Calculated properties

Calculations on a Si vacancy near the interface of nitridated SiO2 with the polar faces of 4H-SiC (3.8 Å into the 4H-SiC from interface 2, the C face, (000-1), of 4H-SiC against nitrided SiO2, at a site bonded to 4 C) with TASK (remark: one site in one model; the same calculation in HSE06 missed its lab check) yield a position of the -1/-2 charge transition level relative to the valence-band maximum of 4H-SiC of 2.01 eV and a position of the -2/-3 charge transition level relative to the valence-band maximum of 4H-SiC of 2.47 eV.